Calculated properties

1. Ba7Bi4O in C2/m: r2SCAN + SOC (remark: The undoped crystal's own electrons and holes change the coefficient by 10 μV/K or more up to 10¹⁸ per cm³ at 600 K and up to 10¹⁹ at 900 K, and the second set's often at heavier doping and lower temperature too. Those values, of which some even have their sign reversed, hang on the gap, and on giving electrons and holes the same relaxation time. r2SCAN usually makes a gap too narrow. HSE06 gives these bands a gap of 1.09 eV) intrinsic thermopower at 600 K -528 uV/K, intrinsic thermopower at 900 K -414 uV/K
2. Ba2GeTe2Se2 in P21/m: HSE06 + SOC intrinsic thermopower at 900 K -71 uV/K